First-principles data

At the r2SCAN+rVV10 level, CaYAuTe₃ (Cmcm, No. 63) shows a computed least direct gap of 0.95 eV and a computed band gap with spin-orbit coupling of 0.65 eV.
At the hybrid DFT (HSE06) level, KBaTiF₆ (C2/c, No. 15) shows a computed least direct gap of 3.31 eV.
According to hybrid DFT (HSE06), C₃H₅N₂NaO₄S (P2₁/c, No. 14) has a computed least direct gap of 6.30 eV and a computed band gap with spin-orbit coupling of 6.27 eV.
At the DFT (r2SCAN) level, Sr₃Si₈P₁₄ (P2₁/c, No. 14) shows a computed least direct gap of 1.52 eV.
At the hybrid DFT (HSE06) level, CrF₃ (chromium trifluoride) (P4/mbm, No. 127) shows a computed least direct gap of 5.07 eV.
At the hybrid DFT (HSE06) level, NaNpTaO6 (P-31c) shows a computed least direct gap of 3.78 eV.
At the hybrid DFT (HSE06) level, C₂₀H₂₈MnNa₂O₂₆ (C2/m, No. 12) shows a computed least direct gap of 2.57 eV.
At the hybrid DFT (HSE06) level, K2HgBrCl3 (R-3m) shows a computed least direct gap of 3.87 eV, a computed band gap with spin-orbit coupling of 3.75 eV and a computed least direct gap with spin-orbit coupling of 3.75 eV.